First-principles data

When Mn(Si) (next to 1 Ge and 3 Si) in rhombohedral SiGe in No. 160 (+2.4% biaxial strain in the (0001) plane (cubic {111}), 6.25% Mn substitution) is calculated with GGA-PBEsol, the calculated energy of the lowest unoccupied state relative to the highest occupied state is 0.000 eV. We ran DFT-LDA on rhombohedral AgAlSSe in No. 160 (at a (0001) biaxial strain of +3%, indices referred to the ordered structure's axes) and found that its calculated energy of the lowest unoccupied state relative to the highest occupied state is 0.000 eV. When neutral N(i) in orthorhombic ScInGaN3 in No. 44 (-2.4% biaxial strain in the (001) plane ({001} in the parent tetragonal cell), 30-atom supercell) is calculated with HSE, the calculated energy of the lowest unoccupied state relative to the highest occupied state is 1.645 eV, the net μ_spin per cell is 1 μB and the maximum local spin moment is 0.267 μB. We ran GGA-PBEsol on Sn(Si) in FeSi-type cobalt monosilicide (1/16 substitution) and found that its calculated energy of the lowest unoccupied state relative to the highest occupied state is 0.000 eV. When a neutral As-on-In antisite in InGaAlAs3 in P3m1 (24-atom cell) is calculated with GGA-PBE, the calculated energy of the lowest unoccupied state relative to the highest occupied state is 0.000 eV. We ran revPBE on a neutral P-on-B antisite in AlBP2 in P-4m2 (32-atom cell) and found that its calculated energy of the lowest unoccupied state relative to the highest occupied state is 0.000 eV. When Cd substituting for In in zinc-blende InSb in F-43m (1 in 16) is calculated with WC, the calculated energy of the lowest unoccupied state relative to the highest occupied state is 0.000 eV. When Ge(In) in chalcopyrite silver indium selenide (x_Ge = 25%) is calculated with GGA-PBE, the calculated energy of the lowest unoccupied state relative to the highest occupied state is 0.000 eV. We ran r2SCAN+rVV10 on a neutral Se vacancy in PdSeS in P21/c (24-atom cell) and found that its calculated energy of the lowest unoccupied state relative to the highest occupied state is 0.000 eV. When neutral v(S) in tetragonal Pb4SSe3 in No. 123 (periodic cell with 32 atoms) is calculated with vdW-DF-C09, the calculated energy of the lowest unoccupied state relative to the highest occupied state is 0.000 eV. We ran GGA-PBEsol on Ni substituting for Zn in MgCdZnO3 in Cm (1 in 6) and found that its calculated energy of the lowest unoccupied state relative to the highest occupied state is 0.000 eV. We ran HSE on neutral v(P) in wurtzite aluminum phosphide in No. 186 (periodic cell with 36 atoms) and found that its calculated energy of the lowest unoccupied state relative to the highest occupied state is 0.000 eV and its maximum local spin moment is 0.137 μB. When triclinic In3GaAs4 in No. 1 is calculated with GGA-PBEsol, the calculated energy of the lowest unoccupied state relative to the highest occupied state is 0.037 eV. When In(Sn) in rhombohedral SnSb2Se2Te2 in No. 160 (1/4 substitution) is calculated with r²SCAN, the calculated energy of the lowest unoccupied state relative to the highest occupied state is 0.000 eV. When neutral v(Se) (site 2 of 2) in trigonal Pt4TeS3Se4 in No. 143 (periodic cell with 36 atoms) is calculated with GGA-PBEsol, the calculated energy of the lowest unoccupied state relative to the highest occupied state is 0.000 eV. We ran r²SCAN on a sheet of TiS2 and found that its calculated energy of the lowest unoccupied state relative to the highest occupied state is 0.075 eV. When monoclinic AlSi5Ge6 in No. 8 (well-separated dopants) is calculated with DFT-LDA, the calculated energy of the lowest unoccupied state relative to the highest occupied state is 0.000 eV. When monoclinic GaAlAsSb in No. 6 is calculated with PBE+D3(BJ), the calculated energy of the lowest unoccupied state relative to the highest occupied state is 0.196 eV. We ran GGA-PBEsol on neutral Cd(Na) in orthorhombic NaCdSb in No. 62 (periodic cell with 24 atoms) and found that its calculated energy of the lowest unoccupied state relative to the highest occupied state is 0.000 eV. We ran GGA-PBE on P(Se) (site 1 of 2) in trigonal InGa3Se2S2 in No. 156 (1/8 substitution) (remark: doubtful: the moment doesn't fit the electron count, so bands are partly filled on this k-mesh) and found that its calculated energy of the lowest unoccupied state relative to the highest occupied state is 0.000 eV. We ran PW91 on a neutral Sn-on-Cu antisite in CuInSn2P4 in I-4 (32-atom cell) and found that its calculated energy of the lowest unoccupied state relative to the highest occupied state is 0.000 eV. We ran GGA-PBEsol on trigonal In4Ga3AlN8 in No. 156 and found that its calculated energy of the lowest unoccupied state relative to the highest occupied state is 0.134 eV. We ran r²SCAN on a freestanding sheet of PdTa2Se5 and found that its calculated energy of the lowest unoccupied state relative to the highest occupied state is 0.000 eV. When P(Si) in monoclinic Ge2Si in No. 11 (1/8 substitution) is calculated with rVV10, the calculated energy of the lowest unoccupied state relative to the highest occupied state is 0.000 eV.